One impact of a neutral 8 eV He atom on clean W(100) (incident along the normal, on a line that passes 1.63 Å from W at the top and 1.06 Å from W 1.5 Å below the top, slab at 0 K) was studied in r2SCAN molecular dynamics (remark: one trajectory, not a mean), where its kinetic energy of the atoms that stay (at the run's end, after 125 fs) equals 0.50 eV, its gain in potential energy (at the run's end, after 125 fs) equals 0.40 eV and its energy carried off by the damping that stands for the surrounding solid (at the run's end, after 125 fs) equals 0.06 eV.
Within r2SCAN molecular dynamics, one impact of a neutral 6.8 eV Xe atom on clean Pt(111) (incidence angle 45° from the surface normal, impact parameters 0.92 and 1.05 Å to two top-layer Pt atoms, slab at 0 K) (remark: one trajectory, not a mean) is found to have a kinetic energy of the atoms that stay (at the run's end, after 375 fs) of 1.49 eV, a gain in potential energy (at the run's end, after 375 fs) of 1.32 eV and an energy carried off by the damping that stands for the surrounding solid (at the run's end, after 375 fs) of 0.61 eV.